Relaxed structures from a DFT study of an As dangling bond (backed by two Ga and one In) near the interface of Al2O3 on In0.5Ga0.5As(110)

They can include metastable forms and reference structures, such as a clean host or a free molecule. Learned potentials proposed many of the starting structures, and made any amorphous part.

A reaction's end (Al60As54Ga30H4In24O90, charge +1, net moment 1 μB), relaxed in r2SCAN:
262
Lattice="11.849 0 0 0 12.4576 0 0.4713 -0.3127 30.4117" pbc="T T T"
As 1.625 4.093 0.166
As 1.617 8.193 0.21
As 7.356 8.275 0.179
As 1.601 12.38 0.339
As 7.822 4.165 0.443
Ga 3.078 6.141 0.502
Ga 9.082 1.924 0.638
Ga 8.902 6.478 0.663
Ga 8.931 10.06 0.712
As 7.726 12.3 0.8
Ga 2.716 2.043 0.875
Ga 2.709 10.256 0.861
H 8.524 12.317 2.088
In 0.201 4.096 2.375
In 6.108 4.125 2.497
In 0.259 8.188 2.451
In 6.051 8.172 2.462
In 0.147 12.32 2.524
As 4.433 2.08 2.628
As 4.42 6.126 2.599
As 10.419 6.175 2.581
As 4.392 10.215 2.645
As 10.464 2 2.661
As 10.421 10.21 2.656
In 5.829 12.361 2.688
As 7.63 4.038 4.648
As 1.667 4.057 4.601
Ga 9.008 6.115 4.649
As 1.719 8.157 4.641
As 7.601 8.174 4.606
Ga 8.977 1.948 4.678
Ga 3.045 1.989 4.704
Ga 3.107 6.085 4.674
Ga 3.05 10.242 4.726
Ga 8.968 10.241 4.665
As 1.704 12.338 4.66
As 7.575 12.334 4.681
In 11.929 4.006 6.69
As 10.325 6.086 6.749
In 6.024 8.147 6.708
In 11.932 8.154 6.683
As 10.335 10.246 6.724
In 11.942 12.32 6.727
As 4.407 1.949 6.78
As 10.323 1.932 6.774
In 6.04 4.003 6.752
As 4.425 6.073 6.76
As 4.428 10.238 6.775
In 6.013 12.325 6.784
Ga 3.021 1.915 8.843
As 1.636 3.984 8.812
Ga 3.028 6.045 8.8
Ga 8.963 6.047 8.833
As 1.66 8.133 8.781
As 7.606 8.139 8.806
Ga 3.035 10.203 8.82
Ga 8.976 10.212 8.789
As 1.663 12.293 8.83
Ga 8.973 1.899 8.876
As 7.597 3.973 8.877
As 7.603 12.291 8.861
As 4.42 6.025 10.84
As 4.374 1.89 10.928
In 11.91 3.947 10.924
As 10.297 6.028 10.926
In 6.004 8.103 10.888
In 11.91 8.099 10.859
As 4.405 10.19 10.877
As 10.314 10.204 10.858
In 5.987 12.282 10.929
In 11.93 12.277 10.927
As 10.29 1.882 11.001
In 6.003 3.933 10.982
Ga 3.115 5.972 12.916
As 1.689 8.032 12.904
Ga 3.037 10.118 12.932
Ga 8.853 10.211 12.854
Ga 3.068 1.867 13.045
As 1.7 3.938 12.976
Ga 8.898 5.973 12.992
As 7.564 8.088 12.987
As 1.702 12.229 12.999
Ga 8.891 1.868 13.1
As 7.508 3.935 13.149
As 7.473 12.271 13.073
In 11.775 8.043 14.84
As 10.257 10.136 14.819
As 4.422 5.94 15.014
As 10.261 5.927 15.037
As 4.348 10.051 15.016
In 11.841 12.195 14.991
As 10.419 1.9 15.127
In 12.015 3.976 15.094
In 6.003 8.01 15.109
As 4.43 1.89 15.167
In 5.904 12.145 15.255
In 6.13 3.864 15.457
H 8.571 0.193 15.969
Ga 2.608 6.343 16.637
Ga 2.666 9.922 16.8
Ga 8.921 10.013 16.864
Ga 2.824 2.005 17.041
As 1.676 12.246 16.982
As 1.036 8.142 17.107
As 7.741 12.162 17.145
Ga 8.965 5.784 17.166
As 7.583 7.889 17.228
As 1.54 4.21 17.306
Ga 9.716 2.088 17.509
As 7.752 3.691 17.655
O 3.549 6.733 18.246
H 3.467 9.553 18.192
O 10.358 10.11 18.239
O 11.027 3.005 18.531
O 3.41 1.546 18.902
O 10.038 5.636 18.911
O 10.439 0.686 18.951
O 4.937 4.19 19.001
Al 10.986 11.509 19.131
Al 11.464 4.626 19.218
Al 2.141 0.232 19.321
Al 3.823 5.445 19.4
Al 3.879 8.068 19.373
O 5.276 9.184 19.535
Al 7.087 8.543 19.62
O 8.08 9.997 19.617
Al 9.795 9.237 19.7
O 0.774 11.31 19.767
O 8.837 7.8 19.891
Al 11.233 1.962 20.011
Al 4.064 2.829 19.971
Al 6.386 4.104 20.042
O 6.303 11.721 19.974
O 2.799 4.218 20.221
O 3.243 11.351 20.177
O 1.142 1.457 20.287
O 5.918 2.404 20.309
Al 9.027 6.161 20.274
O 2.299 8.465 20.28
Al 4.926 10.73 20.327
O 0.712 5.79 20.382
O 4.558 6.721 20.406
O 7.37 5.543 20.483
Al 1.903 10.198 20.499
O 11.339 8.68 20.629
Al 6.341 0.81 20.718
O 10.092 10.886 20.714
Al 8.13 11.303 20.734
O 11.001 3.712 20.812
Al 0.823 7.507 20.859
O 8.076 0.642 21.064
O 6.743 8.04 21.366
Al 1.683 4.708 21.494
Al 5.949 6.396 21.496
O 3.588 2.24 21.649
O 10.695 1.261 21.664
O 5.43 4.593 21.72
Al 1.909 1.885 21.808
O 9.849 6.04 21.89
Al 11.222 10.075 21.933
O 5.298 0.506 22.049
O 1.235 10.069 22.131
O 5.03 10.295 22.08
Al 9.037 1.499 22.217
Al 10.219 4.311 22.278
O 7.787 10.585 22.357
O 1.188 3.297 22.536
Al 6.495 9.332 22.52
O 8.779 3.228 22.613
O 2.659 5.545 22.681
O 0.608 7.168 22.675
Al 11.509 0.516 23.047
O 1.456 0.59 22.954
Al 4.868 2.067 22.962
Al 10.672 7.259 22.999
O 5.239 6.658 23.1
O 10.46 8.988 23.133
Al 4.378 5.093 23.206
Al 4.8 11.704 23.22
O 11.07 11.339 23.275
O 8.966 0.524 23.695
O 11.167 4.489 23.735
Al 2.007 9.749 23.687
O 2.939 8.272 23.79
O 6.487 2.049 23.88
Al 2.016 6.711 23.901
Al 7.989 11.468 23.926
O 4.323 3.515 23.998
O 4.13 0.826 24.124
Al 7.63 3.385 24.106
O 6.18 8.805 24.147
O 3.248 10.984 24.112
O 6.291 11.769 24.181
Al 0.502 3.089 24.304
O 11.213 1.653 24.354
Al 4.577 7.707 24.351
Al 2.393 0.656 24.474
O 6.967 4.841 24.644
O 10.184 6.834 24.631
Al 10.752 10.123 24.568
O 3.637 6.121 24.876
O 0.734 9.765 24.885
O 8.897 10.354 24.931
O 2.106 2.33 24.951
Al 9.537 1.36 25.221
Al 6.038 0.754 25.261
O 8.854 3 25.346
Al 11.28 5.438 25.268
O 0.956 6.49 25.383
Al 3.739 2.902 25.545
O 12.126 3.931 25.863
Al 6.589 8.594 25.868
Al 3.361 11.099 25.945
O 2.101 -0.114 26.025
O 7.754 0.551 25.951
O 7.565 7.101 26.06
O 4.856 8.258 26.081
Al 9.314 7.126 26.157
O 5.031 1.885 26.323
Al 6.889 5.401 26.276
O 10.807 10.393 26.346
O 4.957 11.561 26.302
Al 3.823 5.709 26.604
O 3.032 4.085 26.718
Al 0.686 10.022 26.745
O 10.239 5.739 26.761
O 2.553 9.789 26.802
Al 9.017 10.182 26.765
O 10.128 1.496 26.872
O 7.169 9.907 26.896
Al 9.019 3.133 27.148
O 5.409 5.531 27.064
Al 1.227 6.901 27.138
Al 1.367 3.752 27.246
O 9.483 8.459 27.294
O 2.944 7.049 27.424
O 7.766 4.394 27.48
Al 3.784 8.645 27.474
O 12.186 8.358 27.582
Al 7.949 0.417 27.717
Al 5.789 10.814 27.676
Al 1.79 0.404 27.779
O 0.976 2.054 27.805
O 0.526 11.544 27.942
O 0.787 5.353 27.953
O 9.112 11.544 27.969
Al 4.974 1.29 28.075
Al 11.118 1.935 28.241
O 6.31 -0.042 28.289
O 3.404 0.636 28.286
O 8.074 2.068 28.261
O 10.434 3.586 28.316
Al 10.898 5.287 28.347
O 4.776 9.649 28.457
Al 10.702 8.324 28.623
Al 6.975 3.394 28.835
Al 10.757 11.552 28.785
O 5.451 2.655 29.005
O 10.536 6.673 29.36
O 10.72 0.784 29.507
O 10.607 9.882 29.501
H 4.623 5.842 29.773

A reaction's end (Al60As54Ga30H4In24O90, charge +1, net moment 1 μB), relaxed in r2SCAN:
262
Lattice="11.849 0 0 0 12.4576 0 0.4713 -0.3127 30.4117" pbc="T T T"
As 1.628 4.114 0.14
As 1.609 8.223 0.183
As 7.347 8.278 0.171
As 1.608 12.417 0.317
As 7.817 4.17 0.439
Ga 3.071 6.177 0.484
Ga 9.064 1.928 0.651
Ga 8.89 6.483 0.668
Ga 8.919 10.056 0.721
Ga 2.711 10.284 0.833
As 7.714 12.302 0.794
Ga 2.725 2.077 0.867
H 8.515 12.314 2.081
In 0.198 4.11 2.353
In 0.258 8.206 2.434
In 6.097 4.144 2.489
In 6.038 8.189 2.455
In 0.142 12.336 2.501
As 10.466 2.012 2.648
As 4.433 2.095 2.618
As 4.413 6.14 2.577
As 10.422 6.187 2.565
As 4.385 10.232 2.623
As 10.421 10.221 2.646
In 5.821 12.375 2.686
As 1.668 4.072 4.575
As 7.638 4.056 4.62
Ga 9.009 6.139 4.633
As 1.722 8.174 4.618
As 7.604 8.191 4.585
As 1.706 12.352 4.63
Ga 3.038 2.008 4.688
Ga 8.975 1.97 4.663
Ga 3.103 6.107 4.655
Ga 3.048 10.262 4.707
Ga 8.965 10.263 4.655
As 7.577 12.351 4.668
As 10.336 1.941 6.743
In 6.038 4.021 6.71
In 11.93 4.024 6.664
As 4.429 6.085 6.733
As 10.338 6.1 6.721
In 6.025 8.163 6.686
In 11.932 8.174 6.658
As 10.339 10.257 6.707
In 11.942 12.332 6.695
As 4.412 1.961 6.755
As 4.434 10.248 6.751
In 6.011 12.341 6.769
As 1.671 8.154 8.75
Ga 3.021 1.94 8.81
Ga 8.983 1.923 8.832
As 1.648 4.003 8.782
As 7.621 3.993 8.813
Ga 3.03 6.072 8.767
Ga 8.978 6.076 8.796
As 7.62 8.152 8.776
Ga 3.039 10.227 8.793
Ga 8.976 10.235 8.767
As 1.675 12.308 8.793
As 7.616 12.312 8.841
As 4.424 6.037 10.808
In 6.012 8.116 10.845
In 11.927 8.133 10.826
As 4.43 10.198 10.846
As 10.321 10.217 10.837
As 4.384 1.908 10.892
As 10.319 1.896 10.948
In 6.008 3.957 10.88
In 11.926 3.971 10.89
As 10.328 6.049 10.887
In 5.982 12.305 10.891
In 11.939 12.287 10.878
Ga 8.867 10.224 12.83
Ga 3.094 6.022 12.863
Ga 8.921 6.011 12.932
As 1.722 8.095 12.869
Ga 3.103 10.165 12.917
As 1.742 12.24 12.938
Ga 3.066 1.892 12.993
Ga 8.92 1.881 13.021
As 1.707 3.961 12.962
As 7.546 3.953 13.02
As 7.576 8.1 12.952
As 7.511 12.292 13.027
In 11.823 8.079 14.801
As 10.276 10.157 14.796
In 11.893 12.193 14.909
As 4.369 6.029 14.979
As 10.318 5.96 14.968
As 4.423 10.136 15.033
As 4.401 1.903 15.146
As 10.437 1.862 15.052
In 12.012 3.963 15.076
In 6.016 8.06 15.064
In 6.004 3.952 15.166
In 6.005 12.258 15.229
Ga 2.581 6.329 16.655
Ga 2.709 9.922 16.789
Ga 8.99 10.054 16.869
Ga 2.802 1.965 17.032
As 1.652 12.218 16.991
As 7.936 3.705 17.068
Ga 9.031 5.918 17.071
As 1.052 8.154 17.09
As 7.915 12.278 17.095
As 7.588 7.953 17.205
As 1.508 4.169 17.326
Ga 9.717 1.786 17.434
O 3.575 6.693 18.245
H 3.482 9.509 18.204
O 10.383 10.037 18.263
H 7.198 3.81 18.387
O 10.889 2.897 18.508
O 3.425 1.5 18.906
O 9.989 5.574 18.877
O 10.468 0.571 18.983
O 5 4.155 19.115
Al 11.399 4.525 19.167
Al 11.032 11.416 19.157
Al 2.148 0.184 19.327
Al 3.841 5.413 19.401
Al 3.884 8.041 19.368
Al 7.09 8.524 19.63
O 5.291 9.149 19.556
O 8.097 9.966 19.647
Al 9.795 9.178 19.722
O 0.811 11.25 19.787
O 8.817 7.745 19.884
Al 11.208 1.894 20.003
Al 4.039 2.779 19.975
O 6.318 11.701 19.984
O 2.812 4.193 20.221
O 3.263 11.312 20.192
O 1.138 1.419 20.282
Al 9.017 6.105 20.267
O 2.306 8.414 20.294
Al 4.945 10.702 20.342
O 5.961 2.383 20.413
Al 6.264 4.106 20.373
O 0.7 5.741 20.39
O 4.571 6.689 20.416
O 7.366 5.474 20.511
Al 1.936 10.149 20.531
O 11.33 8.621 20.65
O 10.113 10.83 20.735
Al 6.348 0.764 20.778
O 10.966 3.66 20.784
Al 8.166 11.27 20.764
Al 0.818 7.453 20.865
O 8.088 0.605 21.089
O 6.759 8.028 21.397
Al 1.69 4.683 21.497
Al 5.921 6.438 21.56
O 10.693 1.228 21.678
O 3.577 2.218 21.66
Al 1.892 1.853 21.812
O 5.426 4.618 21.863
O 9.846 6 21.88
Al 11.231 10.026 21.957
O 5.257 0.462 22.066
O 5.032 10.261 22.094
Al 9.04 1.475 22.24
O 1.241 10.024 22.151
Al 10.222 4.273 22.271
O 7.795 10.566 22.383
O 1.172 3.27 22.528
O 8.764 3.204 22.617
Al 6.502 9.322 22.556
O 2.652 5.516 22.707
O 0.597 7.131 22.684
O 1.448 0.561 22.965
Al 4.84 2.029 22.996
Al 10.661 7.22 23.003
Al 11.501 0.481 23.063
O 5.202 6.687 23.142
O 10.453 8.949 23.152
Al 4.779 11.662 23.244
Al 4.355 5.106 23.33
O 11.068 11.302 23.288
O 8.968 0.499 23.712
O 11.158 4.455 23.738
Al 1.994 9.724 23.722
O 2.914 8.242 23.83
O 6.47 2.016 23.88
Al 1.988 6.685 23.911
O 4.301 3.483 24.031
Al 7.981 11.452 23.96
O 4.109 0.79 24.149
Al 7.607 3.356 24.121
O 3.245 10.943 24.139
O 6.167 8.806 24.183
O 6.279 11.743 24.185
Al 0.494 3.065 24.315
O 11.206 1.627 24.363
Al 4.552 7.72 24.4
Al 2.37 0.634 24.498
O 6.924 4.811 24.65
O 10.162 6.791 24.63
Al 10.738 10.092 24.586
O 3.635 6.087 24.906
O 0.717 9.737 24.906
O 8.883 10.32 24.947
O 2.091 2.308 24.96
Al 9.531 1.34 25.235
Al 6.014 0.707 25.289
Al 11.264 5.406 25.278
O 8.839 2.978 25.351
O 0.938 6.464 25.391
Al 3.721 2.872 25.579
O 12.118 3.906 25.875
Al 6.58 8.576 25.901
O 2.081 -0.138 26.043
O 7.743 0.514 25.955
Al 3.354 11.089 25.978
O 7.551 7.077 26.063
O 4.845 8.247 26.121
Al 9.301 7.1 26.163
O 5.03 1.867 26.336
Al 6.873 5.379 26.284
O 4.962 11.549 26.306
O 10.792 10.38 26.357
Al 3.807 5.68 26.644
O 3.015 4.058 26.744
O 10.222 5.712 26.767
O 2.542 9.775 26.822
Al 0.671 10.008 26.765
Al 9.009 10.162 26.783
O 10.114 1.479 26.882
O 7.16 9.889 26.923
O 5.399 5.51 27.082
Al 1.207 6.886 27.147
Al 9.01 3.119 27.156
Al 1.348 3.732 27.279
O 9.472 8.436 27.294
O 2.925 7.032 27.431
O 7.758 4.379 27.479
Al 3.762 8.632 27.513
O 12.168 8.342 27.583
Al 7.945 0.402 27.727
Al 5.782 10.803 27.696
Al 1.778 0.375 27.823
O 0.964 2.027 27.818
O 0.767 5.341 27.958
O 0.511 11.517 27.956
O 9.102 11.528 27.978
Al 4.975 1.279 28.091
O 6.305 -0.052 28.3
O 3.411 0.609 28.264
Al 11.106 1.914 28.254
O 8.056 2.056 28.259
O 10.426 3.567 28.32
Al 10.88 5.27 28.36
O 4.759 9.65 28.478
Al 10.688 8.308 28.632
Al 6.967 3.387 28.846
Al 10.743 11.535 28.802
O 5.441 2.649 29.015
O 10.524 6.661 29.362
O 10.708 0.765 29.514
O 10.594 9.865 29.502
H 4.613 5.872 29.749

A reaction's end (Al60As54Ga30H4In24O90, charge +1, net moment 1 μB), relaxed in r2SCAN:
262
Lattice="11.849 0 0 0 12.4576 0 0.4713 -0.3127 30.4117" pbc="T T T"
As 1.616 4.114 0.158
As 1.597 8.221 0.199
As 7.35 8.279 0.171
As 1.595 12.412 0.328
As 7.813 4.168 0.443
Ga 3.06 6.176 0.499
Ga 9.065 1.927 0.649
Ga 8.892 6.481 0.667
Ga 8.923 10.058 0.717
As 7.712 12.302 0.795
Ga 2.709 2.072 0.881
Ga 2.694 10.283 0.857
H 8.511 12.314 2.084
In 0.186 4.114 2.368
In 0.247 8.206 2.449
In 6.091 4.148 2.497
In 6.034 8.192 2.454
In 0.132 12.341 2.513
As 4.423 2.099 2.629
As 4.405 6.145 2.592
As 10.409 6.189 2.581
As 4.377 10.234 2.637
As 10.452 2.015 2.66
As 10.412 10.225 2.654
In 5.813 12.38 2.687
As 1.655 4.079 4.592
As 7.62 4.063 4.642
Ga 8.993 6.144 4.649
As 1.708 8.18 4.638
As 7.59 8.197 4.592
As 1.693 12.36 4.645
Ga 3.028 2.016 4.7
Ga 8.959 1.977 4.676
Ga 3.091 6.114 4.671
Ga 3.034 10.269 4.72
Ga 8.951 10.269 4.661
As 7.563 12.357 4.677
In 6.023 4.033 6.741
In 11.911 4.033 6.678
As 10.317 6.108 6.746
In 6.006 8.172 6.689
In 11.915 8.181 6.677
As 10.324 10.267 6.717
In 11.924 12.346 6.707
As 4.397 1.971 6.772
As 10.313 1.952 6.764
As 4.411 6.094 6.755
As 4.414 10.257 6.767
In 5.994 12.35 6.777
Ga 3.002 1.952 8.825
As 1.627 4.013 8.799
Ga 3.011 6.081 8.79
Ga 8.952 6.085 8.825
As 1.647 8.16 8.778
As 7.599 8.165 8.782
Ga 3.016 10.237 8.807
Ga 8.96 10.246 8.775
As 1.654 12.321 8.808
Ga 8.953 1.937 8.853
As 7.59 4.006 8.864
As 7.593 12.319 8.854
As 4.398 6.049 10.842
In 5.987 8.128 10.844
As 10.308 10.227 10.843
As 4.365 1.92 10.91
In 11.896 3.978 10.899
As 10.294 6.055 10.93
In 11.904 8.133 10.859
As 4.392 10.208 10.866
In 5.956 12.311 10.904
In 11.906 12.315 10.885
As 10.28 1.914 10.972
In 5.984 3.971 10.951
Ga 8.846 10.243 12.826
Ga 3.083 6.016 12.91
As 1.684 8.088 12.918
As 7.567 8.106 12.945
Ga 3.02 10.2 12.911
Ga 3.061 1.915 13.013
As 1.683 3.967 12.966
Ga 8.866 5.981 12.968
As 1.691 12.288 12.952
As 7.487 12.303 13.037
Ga 8.896 1.897 13.06
As 7.492 3.945 13.131
As 10.261 10.18 14.789
In 5.865 8.11 14.925
In 11.794 8.1 14.871
In 11.855 12.236 14.938
As 10.3 5.936 15.007
As 4.383 5.978 15.023
As 4.333 10.195 15.005
As 10.362 1.879 15.121
In 12.015 3.922 15.092
As 4.406 1.946 15.165
In 5.963 12.277 15.226
In 6.105 3.925 15.418
Ga 2.582 6.345 16.668
Ga 2.678 9.947 16.808
Ga 8.964 10.224 16.837
H 8.3 7.147 16.918
Ga 2.816 1.973 17.048
As 1.631 12.241 16.997
As 7.852 -0.083 17.109
Ga 9.247 5.341 17.125
As 1.045 8.162 17.137
As 7.334 8.329 17.122
As 1.526 4.177 17.321
Ga 9.621 1.896 17.515
As 7.692 3.631 17.652
H 3.497 9.539 18.19
O 10.349 10.09 18.237
O 3.546 6.705 18.269
O 10.946 2.923 18.521
O 3.419 1.513 18.905
O 10.094 5.555 18.883
O 10.433 0.605 18.997
O 4.953 4.157 19.022
Al 11.512 4.524 19.212
Al 11.02 11.452 19.153
Al 2.15 0.2 19.328
Al 3.843 5.417 19.416
Al 3.888 8.043 19.389
Al 7.082 8.538 19.633
O 5.283 9.162 19.568
O 8.805 7.723 19.684
Al 9.789 9.181 19.679
O 8.104 9.962 19.689
O 0.804 11.256 19.775
Al 11.219 1.904 20.011
Al 4.069 2.792 19.975
O 6.327 11.703 19.964
Al 6.378 4.083 20.099
O 2.817 4.19 20.229
Al 9.041 6.122 20.218
O 3.263 11.327 20.196
O 1.141 1.42 20.289
O 5.931 2.375 20.33
O 2.307 8.429 20.29
Al 4.949 10.721 20.346
O 0.728 5.745 20.385
O 4.603 6.699 20.403
O 7.39 5.514 20.48
Al 1.935 10.164 20.523
O 11.304 8.608 20.632
Al 6.356 0.778 20.735
O 10.122 10.844 20.724
O 11.022 3.664 20.807
Al 8.183 11.285 20.777
Al 0.822 7.463 20.857
O 8.092 0.62 21.081
O 6.805 8.016 21.379
Al 1.703 4.68 21.505
Al 5.981 6.381 21.511
O 10.701 1.231 21.678
O 3.591 2.205 21.65
O 5.46 4.579 21.737
Al 1.909 1.853 21.811
O 9.862 6.025 21.842
Al 11.227 10.032 21.944
O 5.295 0.464 22.049
O 1.237 10.02 22.138
O 5.056 10.263 22.09
Al 9.047 1.484 22.235
Al 10.23 4.291 22.261
O 7.812 10.571 22.387
O 1.201 3.271 22.54
Al 6.528 9.313 22.536
O 8.786 3.215 22.61
O 2.681 5.523 22.683
O 0.615 7.133 22.672
O 1.459 0.56 22.96
Al 4.869 2.03 22.968
Al 10.679 7.225 22.993
Al 11.511 0.483 23.06
O 5.251 6.649 23.1
O 10.462 8.952 23.141
Al 4.399 5.077 23.231
Al 4.803 11.669 23.232
O 11.077 11.304 23.28
O 8.982 0.503 23.707
O 11.174 4.471 23.722
Al 2.011 9.718 23.703
O 2.947 8.243 23.794
O 6.493 2.018 23.872
Al 2.026 6.683 23.901
O 4.329 3.486 23.996
Al 7.997 11.457 23.961
O 4.13 0.793 24.127
Al 7.627 3.361 24.108
O 3.256 10.947 24.12
O 6.195 8.782 24.157
O 6.295 11.745 24.185
Al 0.51 3.066 24.305
O 11.222 1.631 24.359
Al 4.588 7.691 24.358
Al 2.393 0.636 24.484
O 6.95 4.814 24.642
O 10.178 6.797 24.619
Al 10.755 10.092 24.577
O 3.657 6.092 24.876
O 0.735 9.731 24.891
O 8.901 10.322 24.942
O 2.113 2.31 24.95
Al 9.547 1.344 25.23
Al 6.033 0.719 25.274
O 8.855 2.981 25.345
Al 11.284 5.414 25.265
O 0.961 6.467 25.377
Al 3.744 2.884 25.549
O 7.76 0.518 25.949
O 12.132 3.91 25.86
Al 6.597 8.573 25.882
O 2.098 -0.138 26.028
Al 3.367 11.084 25.957
O 7.57 7.077 26.058
O 4.861 8.24 26.087
Al 9.319 7.104 26.156
O 5.039 1.869 26.32
Al 6.891 5.38 26.276
O 10.812 10.377 26.349
O 4.969 11.55 26.297
Al 3.827 5.687 26.612
O 3.033 4.066 26.718
O 10.247 5.719 26.759
O 2.558 9.771 26.805
Al 0.688 10.004 26.754
Al 9.025 10.162 26.776
O 10.131 1.483 26.878
O 7.174 9.889 26.904
O 5.414 5.512 27.069
Al 1.227 6.885 27.135
Al 9.024 3.119 27.151
Al 1.367 3.734 27.255
O 9.49 8.438 27.291
O 2.945 7.031 27.417
O 7.773 4.38 27.475
Al 3.785 8.627 27.48
O 12.186 8.339 27.578
Al 7.958 0.401 27.72
Al 5.795 10.8 27.679
Al 1.791 0.381 27.799
O 0.979 2.034 27.807
O 0.787 5.339 27.948
O 0.527 11.521 27.947
O 9.118 11.528 27.971
Al 4.982 1.277 28.077
O 6.316 -0.054 28.287
O 3.417 0.609 28.266
Al 11.122 1.919 28.252
O 8.071 2.055 28.256
O 10.438 3.571 28.317
Al 10.9 5.272 28.352
O 4.779 9.638 28.454
Al 10.706 8.308 28.629
Al 6.977 3.385 28.836
Al 10.76 11.537 28.796
O 5.451 2.647 29
O 10.536 6.659 29.36
O 10.718 0.768 29.511
O 10.606 9.866 29.501
H 4.603 5.87 29.766
